First-principles data

[PBEsol] (0001) NiIr₄ surface (R-3m, no. 166), d_slab = 10.7 Å: γ_surf = 2.82 J/m²